Computed values

crystal & system & theory & remark & result \\
\hline
β-Si$_3$N$_4$(0001) (6.0 NH$_2$/nm², 6.0 NH/nm²) after uptake of 4.0 HF/nm² & surface unit cell of 1.50 nm² & r²SCAN+rVV10 & from a provisional projection & mean ICOHP in the starting surface of the silicon–nitrogen back bonds that remain intact, surface Si subsequently bonded to 1 added F -8.21 eV; average Si-N back-bond ICOHP after surface modification (unbroken bonds, surface Si with 1 added F) -8.47 eV \\
bare GaN(10$\bar{1}$0) following fluorine adsorption, 12.2 × 10¹⁴ cm⁻² F added & surface unit cell of 0.99 nm² & r²SCAN+rVV10 & a rebuilt layer, which a real surface needn't reach; from a provisional projection & mean ICOHP in the starting surface of the gallium–nitrogen back bonds that remain intact, surface Ga subsequently bonded to 1 added F -5.90 eV; average Ga-N back-bond ICOHP after surface modification (unbroken bonds, surface Ga with 1 added F) -6.27 eV \\
initially bare AlN(10$\bar{1}$0) after substitution of 3.2 N per nm², each by 3 Br & surface unit cell of 0.93 nm² & r²SCAN+rVV10 & a rebuilt layer, which a real surface needn't reach; from a provisional projection & mean ICOHP in the starting surface of the aluminum–nitrogen back bonds that remain intact, surface Al subsequently bonded to 1 added Br -5.92 eV; average Al-N back-bond ICOHP after surface modification (unbroken bonds, surface Al with 1 added Br) -5.79 eV \\
initially bare cubic TaN(100), after replacing 10.4 N per nm² by O & surface unit cell of 0.77 nm² & r²SCAN+rVV10 & a rebuilt layer, which a real surface needn't reach; from a provisional projection; the starting surface has a lower form & mean ICOHP in the starting surface of the tantalum–nitrogen back bonds that remain intact, surface Ta subsequently bonded to 2 added O -3.92 eV; average Ta-N back-bond ICOHP after surface modification (unbroken bonds, surface Ta with 2 added O) -4.35 eV \\